First-principles data

crystal & symmetry & case & functional & remark & result \\
\hline
Cs2Ca2SbBi & P4mm, tetragonal & - & r²SCAN & - & density 4.197 g cm⁻³; mean nearest-neighbour distance 3.461 Å; unit-cell edge length a 5.484 Å; unit-cell parameter c 8.903 Å; avg. 1NN shell distance (Cs site) 3.994 Å \\
KTlS & P3m1 & - & HSE & - & atomic volume 32.9 Å3/atom \\
ZnSi & R-3m & - & r²SCAN & doubtful & Fermi-surface average of v_F 11.83 10⁵ m/s \\
Al2RuTi & F-43m, cubic & - & PET-OMat-S (machine-learned potential) & without LO-TO splitting & highest optical phonon frequency at Γ 360 1/cm \\
Li4Ag4Se3S & Cm & - & GGA-PBEsol & - & formation enthalpy -0.64 eV/atom \\
Ti2ZnSi & P4/mmm & - & GGA-PBEsol & - & ab-plane ρ × λ 7.970 10⁻¹⁶ Ω m²; VRH Poisson's ratio 0.350; longitudinal sound velocity v_l (polycrystalline) 5.882 km/s; polycrystalline shear wave velocity 2.826 km/s; θ_D from elastic constants 388.9 K \\
AlCo3Zr2 & R-3m, rhombohedral & - & vdW-DF-cx & - & atomic volume 14.0 Å3/atom \\
TaSrNO2 & I4cm, tetragonal & - & r²SCAN & doubtful & lattice contribution to the c-axis thermal conductivity at room temperature 7.312 W/m·K \\
SnSrSSe & P4/mmm, tetragonal & - & vdW-DF & - & formation enthalpy -1.49 eV/atom \\
Cu3PTe4 & P-43m, cubic & - & rSCAN & - & atomic volume 25.7 Å3/atom \\
Mg6InAl & P4/mmm & - & HSE & - & theoretical energy band gap 0.00 eV \\
Ca4PbTe5 & I4/mmm & - & DD-RSH-CAM & - & theoretical E_g^dir 1.722 eV \\
HgCs2Se & Fm-3m, cubic & - & HSE & - & unit-cell edge length a 8.714 Å; density 5.475 g cm⁻³; mean nearest-neighbour distance 3.773 Å \\
InPt2Mg & P4/mmm, tetragonal & - & rev-vdW-DF2 & - & density of states N(E) averaged over approximately E_F ± 0.2 eV 0.255 states/eV per atom; Fermi-surface average of v_F 9.921 10⁵ m/s \\
1T-niobium(IV) sulfide & - & - & rSCAN & - & density of states N(E) averaged over approximately E_F ± 0.4 eV 0.514 states/eV per atom \\
RbNaZrF6 & P312 & - & GGA-PBEsol & - & m_e* 1.03 m_0 \\
Rh2PtSn & P4/mmm & - & GGA-PBEsol & - & atomic volume 15.2 Å3/atom \\
MoLi3O3F3 & R3, rhombohedral & 4.5 GPa & r²SCAN & - & relative change in volume ΔV/V_0 -5.669 % \\
PdYP & P63/mmc, hexagonal & - & r²SCAN & - & formation enthalpy -1.40 eV/atom \\
ZrAs2O6F2 & P-3m1 & - & optB86b-vdW & doubtful: it includes the strain energy of another functional's geometry & formation enthalpy -2.10 eV/atom \\
AlInGa2As3Sb & Amm2 & - & HISS+SOC & - & theoretical energy band gap 0.59 eV \\
In4AlP4Bi & Imm2, orthorhombic & - & optB86b-vdW & - & formation enthalpy -0.17 eV/atom \\
Sb2Ga3BP6 & Pmm2, orthorhombic & - & r2SCAN+D4 & doubtful: it includes the strain energy of another functional's geometry & formation enthalpy -0.03 eV/atom \\
ZnCu2Sr2 & Immm, orthorhombic & - & PET-OMAD-S (machine-learned potential) & - & modulus of rigidity (Hill average) 13.52 GPa; Hill-averaged Young's modulus 35.14 GPa; VRH Poisson's ratio 0.299; longitudinal sound velocity v_l (polycrystalline) 3.014 km/s; polycrystalline shear wave velocity 1.613 km/s; θ_D from elastic constants 187.3 K \\